The (011) facet of BaAuSn in Imm2, #44 was studied in r²SCAN+rVV10, where its γ<sub>surf</sub> equals 0.63 J/m².